Simulation summary

| Crystal | Symmetry | Functional | Result |
|---|---|---|---|
| HgRbTe | No. 44 | r²SCAN+rVV10 | electrons per atom (filled shells, Rb 4p) 6.0; band centre from the Fermi level (filled shells, Rb 4p) -11.97 eV; electrons per atom (filled shells, Hg 5d) 10; band centre from the Fermi level (filled shells, Hg 5d) -7.16 eV; electrons per atom (filled shells, Te 5s) 1.9; band centre from the Fermi level (filled shells, Te 5s) -10.96 eV |
| Mg4Ag2Au | R-3m | r2SCAN | electrons per atom (filled shells, Ag 4d) 9.9; band centre from the Fermi level (filled shells, Ag 4d) -5.51 eV; electrons per atom (filled shells, Au 5d) 9.8; band centre from the Fermi level (filled shells, Au 5d) -5.15 eV |
| ordered AgTe0.5Se0.5 | No. 1 | r²SCAN+rVV10 | electrons per atom (filled shells, Se 4p) 4.8; band centre from the Fermi level (filled shells, Se 4p) -2.80 eV |
| CuS4TiV | No. 51 | r2SCAN | electrons per atom (filled shells, S 3p) 4.7; band centre from the Fermi level (filled shells, S 3p) -3.83 eV |
| LuNi2 Laves phase | No. 227 | r2SCAN | electrons per atom (filled shells, Lu 5d) 2.4; band centre from the Fermi level (filled shells, Lu 5d) -2.76 eV; electrons per atom (filled shells, Lu 4f) 14; band centre from the Fermi level (filled shells, Lu 4f) -4.66 eV; electrons per atom (filled shells, Ni 3d) 8.8; band centre from the Fermi level (filled shells, Ni 3d) -1.96 eV |
| CoMnSiTi | No. 216 | r2SCAN | electrons per atom (filled shells, Si 3p) 3.1; band centre from the valence band top (filled shells, Si 3p) -4.33 eV |
| Al3Ca2Ge | No. 25 | r2SCAN | electrons per atom (filled shells, Al 3p) 2.7; band centre from the Fermi level (filled shells, Al 3p) -2.45 eV; electrons per atom (filled shells, Ge 4s) 1.3; band centre from the Fermi level (filled shells, Ge 4s) -9.17 eV; electrons per atom (filled shells, Ge 4p) 3.5; band centre from the Fermi level (filled shells, Ge 4p) -2.81 eV |
| GaHf3Mn2 | No. 123 | r2SCAN | electrons per atom (filled shells, Ga 4p) 2.4; band centre from the Fermi level (filled shells, Ga 4p) -2.81 eV |
| Al2CaSe4 | No. 66 | r²SCAN+rVV10 | electrons per atom (filled shells, Al 3p) 1.7; electrons per atom (filled shells, Se 4p) 4.8; band centre from the valence band top (filled shells, Se 4p) -1.97 eV |
| Cu2NiRh | No. 12 | r2SCAN | electrons per atom (filled shells, Ni 3d) 8.8; band centre from the Fermi level (filled shells, Ni 3d) -1.70 eV; electrons per atom (filled shells, Rh 4d) 8.4; band centre from the Fermi level (filled shells, Rh 4d) -2.80 eV; electrons per atom (filled shells, Cu 3d) 9.7; band centre from the Fermi level (filled shells, Cu 3d) -2.78 eV |
| AgGaPdSc | No. 216 | r2SCAN | electrons per atom (filled shells, Ga 4s) 1.3; band centre from the Fermi level (filled shells, Ga 4s) -6.84 eV; electrons per atom (filled shells, Ga 4p) 2.7; band centre from the Fermi level (filled shells, Ga 4p) -2.89 eV |
| Ca2GeTe4 | No. 62 | r²SCAN+rVV10 | electrons per atom (filled shells, Ge 4s) 1.4; band centre from the valence band top (filled shells, Ge 4s) -9.04 eV; electrons per atom (filled shells, Ge 4p) 2.4; electrons per atom (filled shells, Te 5s) 1.8; band centre from the valence band top (filled shells, Te 5s) -10.24 eV; electrons per atom (filled shells, Te 5p) 4.8 |
| C6H4CdN6O8Pb2 | C2/c | r²SCAN+rVV10 | electrons per atom (filled shells, C 2p) 1.8; band centre from the valence band top (filled shells, C 2p) -6.87 eV; electrons per atom (filled shells, O 2p) 4.8; band centre from the valence band top (filled shells, O 2p) -3.18 eV; electrons per atom (filled shells, N 2p) 3.9; band centre from the valence band top (filled shells, N 2p) -4.84 eV |
| BaGaMgZn | No. 160 | r2SCAN | electrons per atom (filled shells, Ga 4p) 3.5; band centre from the Fermi level (filled shells, Ga 4p) -1.85 eV |
| CuPt5Zn6 | No. 65 | r2SCAN | electrons per atom (filled shells, Pt 5d) 9.3; band centre from the Fermi level (filled shells, Pt 5d) -3.54 eV; electrons per atom (filled shells, Cu 3d) 9.8; band centre from the Fermi level (filled shells, Cu 3d) -3.23 eV; electrons per atom (filled shells, Zn 3d) 10; band centre from the Fermi level (filled shells, Zn 3d) -7.57 eV |
| C8H5Cl2NO2S4 | P-1 | r²SCAN+rVV10 | electrons per atom (filled shells, C 2p) 2.5; band centre from the valence band top (filled shells, C 2p) -5.90 eV; electrons per atom (filled shells, H 1s) 0.7; band centre from the valence band top (filled shells, H 1s) -5.56 eV; electrons per atom (filled shells, O 2p) 4.6; band centre from the valence band top (filled shells, O 2p) -4.20 eV |
| CaIn2S4 | No. 91 | r2SCAN | electrons per atom (filled shells, In 5s) 0.9; band centre from the valence band top (filled shells, In 5s) -5.80 eV; electrons per atom (filled shells, In 5p) 1.5; electrons per atom (filled shells, S 3p) 4.9; band centre from the valence band top (filled shells, S 3p) -1.55 eV |
| Au2Hf3NiZn3 | No. 189 | r2SCAN | electrons per atom (filled shells, Zn 3d) 9.9; band centre from the Fermi level (filled shells, Zn 3d) -7.27 eV |
| AgF5Ti | No. 71 | r2SCAN | electrons per atom (filled shells, Ag 4d) 9.9; band centre from the valence band top (filled shells, Ag 4d) -0.75 eV; electrons per atom (filled shells, Ti 3d) 1.7; band centre from the valence band top (filled shells, Ti 3d) -5.58 eV; electrons per atom (filled shells, F 2p) 5.5; band centre from the valence band top (filled shells, F 2p) -4.53 eV |
| Au3GeSn2 | No. 36 | r2SCAN | electrons per atom (filled shells, Ge 4s) 1.7; band centre from the Fermi level (filled shells, Ge 4s) -8.32 eV; electrons per atom (filled shells, Ge 4p) 2.8; band centre from the Fermi level (filled shells, Ge 4p) -3.53 eV |
| BaGaNi | No. 14 | r2SCAN | electrons per atom (filled shells, Ba 5p) 5.9; band centre from the Fermi level (filled shells, Ba 5p) -13.86 eV; electrons per atom (filled shells, Ni 3d) 9.0; band centre from the Fermi level (filled shells, Ni 3d) -1.71 eV; electrons per atom (filled shells, Ga 4s) 1.5; band centre from the Fermi level (filled shells, Ga 4s) -6.21 eV |
| Br6GeSn2 | No. 164 | r²SCAN+rVV10 | electrons per atom (filled shells, Br 4p) 5.3; band centre from the valence band top (filled shells, Br 4p) -2.45 eV |
| AsSSn4Te2 | No. 10 | r²SCAN+rVV10 | electrons per atom (filled shells, Sn 5s) 1.8; band centre from the Fermi level (filled shells, Sn 5s) -6.24 eV; electrons per atom (filled shells, Sn 5p) 1.9; electrons per atom (filled shells, As 4s) 1.7; band centre from the Fermi level (filled shells, As 4s) -10.73 eV; electrons per atom (filled shells, As 4p) 3.6 |
| Mg3Pd2AuIn3 | P-62m | r2SCAN | electrons per atom (filled shells, In 5p) 2.7; band centre from the Fermi level (filled shells, In 5p) -3.14 eV |